Simulation summary

At the r²SCAN+D3(BJ) level, trigonal S in P3221 (+1.2% shear strain between [1-100] and [11-20]) shows an energy relative to the unstrained cell of 0.062 meV/atom and a shear stress of 0.079 GPa.
At the PET-OMAD-S (machine-learned potential) level, tetragonal Hf2Ge in I4/mcm (+4.5% shear strain between [001] and [110]) shows an energy relative to the unstrained cell of 9.947 meV/atom and a shear stress of 3.821 GPa.